ZnSiN2 in R3m, (11-20) surface, 7.6 Å film | PBE | VBM depth below vacuum 5.52 eV
ordered Mg₀.₅Zn₀.₅Cl₂ in C2/m, two-dimensional crystal, 4 layers | HSE06@PBE | VBM depth below vacuum 8.93 eV
AlIn5As6 in Cm, (010) surface, 6.4 Å film | PBEsol | VBM depth below vacuum 5.03 eV
Al₂AsBi(112̄0) surface in R3m, 8.4 Å film | r2SCAN | VBM depth below vacuum 4.92 eV